crystal, space group, case, functional, result
Al1 N2 Sc1, P4̄m2, +0.75% biaxial strain in the (100) plane, GLLB-SC, direction-averaged hole mass mh (harmonic mean) 2.496 m0
D022 vanadium trialuminide, I4/mmm, -, DFT-PBEsol, cell volume per atom 14.4 Å3/atom
TaWNb2, F-43m, -, DFT-PBEsol, cell volume per atom 17.0 Å3/atom
CsCl-type ZrRu, -, -, PBEsol+SOC, electronic density of states near the Fermi level (within about 0.2 eV) 0.310 states/eV per atom; avg. Fermi velocity vF 6.947 10⁵ m/s